DFT results

| compound | space group | case | functional | remark | result |
|---|---|---|---|---|---|
| gaseous C3H6Cl6Ge3 (SMILES [Cl][Ge]1([Cl])[CH2][Ge]([Cl])([Cl])[CH2][Ge]([Cl])([Cl])[CH2]1) | - | from the crystal with space group P-1, 2 formula units per primitive cell, hypothetical packing copied from the Si analogue | rev-vdW-DF2 | - | net dipole moment 2.71 D; lowest harmonic vibrational wavenumber 36 cm⁻¹; average Ge-Cl bond distance 2.160 Å; average Ge-C bond distance 1.955 Å |
| dissociative electron attachment to gas-phase SiHBrI yielding Br⁻ and SiHI | - | - | CCSD(T)//ωB97X-D3(BJ) | not checked against measurements | thermochemical threshold E_th(0 K) -0.70 eV |
| alpha-Ga2O3 | - | aluminum dopant on a gallium site (Al_Ga), charge state 0, defect concentration 1×10²⁰ cm⁻³, orientational average | HSE06 (partly with r²SCAN force constants) + T-matrix and Boltzmann transport | the same calculation in r2SCAN missed its lab check | relative decrease in lattice thermal conductivity κ_L at 300 K 2.5 %; added lattice thermal resistivity Δ(1/κ_L) at 300 K 1.8 m K/kW |
| N dopant at the O site of amorphous In-Zn-O with cation ratio In:Zn = 5:1 | - | O site originally coordinated by Zn (1.90 Å) and two In (2.09 and 2.22 Å) | DFT (r2SCAN) | a learned potential made the glass; not checked against measurements, and a related check on crystals missed; a single hole may be bound too weakly; one site in one model; in a larger cell the conduction band may take its electrons | charge-state transition level (+/0) under the CBM -0.26 eV; charge-state transition level (+/0) referenced to the VBM 1.29 eV |
| beta-Si3N4 | - | niobium dopant on a silicon site (Nb_Si), total spin moment of 1 μB in the 0 charge state and 2 μB in the -1 charge state | DFT (r2SCAN) | such barriers missed their lab check, and real ones can be far lower | Marcus barrier for electron capture in charge state 0 0.24 eV; Marcus-theory energy barrier to hole capture, initial charge -1 2.06 eV |
| reaction ScCl2(NCO)(g) → ScCl(NCO)(g) + Cl(g) | - | - | B2GP-PLYP-D3(BJ)//ωB97X-D3(BJ) | not checked against measurements | bond dissociation energy at 0 K 5.40 eV |
| WC | P-6m2 | unsupported (0001) film with a thickness of 2.41 nm, made, 17 atomic layers thick, W-terminated top and bottom, current in the [11-20] direction at 300 K | PBEsol on rescaled r²SCAN geometries | not checked against measurements | ballistic conductance per unit width at E − E_F = -0.2 eV 13.9 G₀/nm; ballistic conductance per unit width at E − E_F = -0.1 eV 11.7 G₀/nm; ballistic conductance per unit width at E − E_F = +0.1 eV 9.96 G₀/nm; ballistic conductance per unit width at E − E_F = +0.2 eV 8.65 G₀/nm |
| surface reaction NH2_ads → NH_ads + H_ads on single-crystal W(110) | - | - | optB88-vdW//rev-vdW-DF2 | not checked against measurements | surface reaction energy ΔE, each adsorbate in its own cell -0.92 eV |